First-principles data

When the indium gallium aluminum phosphide In2GaAlP4 (Cm, No. 8) is calculated with PBE, the harmonic average of the effective mass of holes over crystal directions is 0.237 m_e. We ran LDA on VSbO5 (Amm2, No. 38) and found that its harmonic average of the effective mass of holes over crystal directions is 2.461 m_e.